DFT results

Crystal; Symmetry; System; Theory; Remark; Result
β-Ga2O3; C2/m; Zn on Ga's site, on the Ga site with 4 O neighbours at a mean 1.84 Å, net spin 1 μB at charge 0 and 0 μB at charge -1, in a metastable form at charge -1; DD-r²SCAN + one-dimensional multiphonon theory with HSE06 coupling; "the host also self-traps holes; from an extrapolated curve; near or past the s-wave limit, so it only shows fast capture; such values missed their lab check badly, and real capture can be far faster"; direct MPE hole capture cross section at room temperature (initial charge -1) 1.2e-14 cm²
baddeleyite-type HfO2; -; pair made of titanium incorporated on the hafnium sublattice and the oxygen vacancy, O site with 3 Hf ligands, mean bond length 2.08 Å, net spin moment 0 μB when the charge is +2 and 1 μB when it is +1; r²SCAN + one-dimensional multiphonon theory with HSE06 coupling; "from an extrapolated curve; other routes probably dominate; such values missed their lab check badly, and real capture can be far faster"; direct non-radiative multiphonon capture cross-section for electrons at room temperature, defect initially in charge state +2 1.6e-16 cm²
wurtzite AlN; P63mc; K on Al's site, net spin 0 μB at charge 0 and 1 μB at charge -1; DD-r²SCAN + one-dimensional multiphonon theory with HSE06 coupling; "the spin is unsure; may be a broken-symmetry spin state; from an extrapolated curve; other routes probably dominate; depends on where the coupling is taken; such values missed their lab check badly, and real capture can be far faster"; direct MPE hole capture cross section at room temperature (initial charge -1) 3.9e-18 cm²
monoclinic ZrO2; P21/c; interstitial N, net spin 1 μB at charge +4 and 0 μB at charge +3, in a metastable form at charge +3; HSE06 + one-dimensional multiphonon theory; "one charge is never the lowest (negative U); other routes probably dominate; such values missed their lab check badly, and real capture can be far faster"; "direct non-radiative multiphonon capture cross-section for electrons at room temperature, defect initially in charge state +4 1.5e-23 cm²; direct non-radiative multiphonon capture cross-section for electrons at 150 K, defect initially in charge state +4 1.8e-24 cm²; direct non-radiative multiphonon capture cross-section for electrons at 450 K, defect initially in charge state +4 3e-22 cm²; electron capture coefficient Cn at room temperature by direct multiphonon capture, initial charge state +4 1e-16 cm³/s; activation energy of the electron capture cross-section near 300 K, charge state +4 0.15 eV"
Ga1 In1 O4 Zn1; #10; pair made of tin incorporated on the gallium sublattice and the indium vacancy, ordered-cation cell, In site, coordination number 6 (O), d_avg = 2.19 Å, M = 2 μB (q = +2), M = 1 μB (q = +1); r²SCAN + one-dimensional multiphonon theory with HSE06 coupling; "the same atoms are lower as another defect; one charge would lose its carrier to a band; from an extrapolated curve; other routes probably dominate; such values missed their lab check badly, and real capture can be far faster"; direct non-radiative multiphonon capture cross-section for electrons at room temperature, defect initially in charge state +2 4.4e-20 cm²
wurtzite GaN; P63mc; Cd on Ga's site next to Mg on Ga's site, net spin 1 μB at charge -1 and 0 μB at charge -2; DD-r²SCAN + one-dimensional multiphonon theory with HSE06 coupling; "the pair isn't bound at some charges; from an extrapolated curve; other routes probably dominate; such values missed their lab check badly, and real capture can be far faster"; direct MPE hole capture cross section at room temperature (initial charge -2) 1.7e-18 cm²
beta-Si3N4; P63/m; P on Si's site next to P on Si's site, net spin 0 μB at charge +2 and 1 μB at charge +1; DD-r²SCAN + one-dimensional multiphonon theory with HSE06 coupling; "one charge is never the lowest (negative U); the pair isn't bound at some charges; such values missed their lab check badly, and real capture can be far faster"; direct MPE hole capture cross section at room temperature (initial charge +1) 3.2e-23 cm²
4H-SiC; #186; pair made of arsenic incorporated on the silicon sublattice and hydrogen in an interstitial position, Si k-site, spin moment 1 μB at q = +1, 0 μB at q = 0, not the ground-state structure at q = +1 but a metastable one; HSE06 + one-dimensional multiphonon theory; "one charge is never the lowest (negative U); other routes probably dominate; such values missed their lab check badly, and real capture can be far faster"; "direct non-radiative multiphonon capture cross-section for electrons at room temperature, defect initially in charge state +1 9.7e-23 cm²; direct non-radiative multiphonon capture cross-section for electrons at 150 K, defect initially in charge state +1 6.2e-23 cm²; direct non-radiative multiphonon capture cross-section for electrons at 450 K, defect initially in charge state +1 3.7e-22 cm²; electron capture coefficient Cn at room temperature by direct multiphonon capture, initial charge state +1 1.9e-15 cm³/s; activation energy of the electron capture cross-section near 300 K, charge state +1 0.06 eV"
antiferrodistortive SrTiO3; -; zinc incorporated on the titanium sublattice, total magnetic moment 1 μB for q = -1 and 0 μB for q = -2; HSE06 + one-dimensional multiphonon theory; "one charge is never the lowest (negative U); depends on the cell's size; may include a distortion of the host itself; from an extrapolated curve; other routes probably dominate; such values missed their lab check badly, and real capture can be far faster"; "direct MPE hole capture cross section at room temperature (initial charge -2) 1.8e-16 cm²; direct MPE hole capture cross section at 150 K (initial charge -2) 1.8e-17 cm²; direct MPE hole capture cross section at 450 K (initial charge -2) 5.4e-16 cm²; nonradiative hole capture coefficient at room temperature, direct multiphonon emission, for a centre initially in charge state -2 1.2e-09 cm³/s; thermal activation energy of σp near 300 K, hole capture by the defect in charge state -2 0.08 eV"
alpha-quartz SiO2; P3221; S on O's site next to Sn on Si's site, net spin 0 μB at charge 0 and 1 μB at charge -1; HISS + one-dimensional multiphonon theory with HSE06 coupling; "one vibration describes it poorly; near or past the s-wave limit, so it only shows fast capture; such values missed their lab check badly, and real capture can be far faster"; direct non-radiative multiphonon capture cross-section for electrons at room temperature, defect initially in charge state 0 1.8e-13 cm²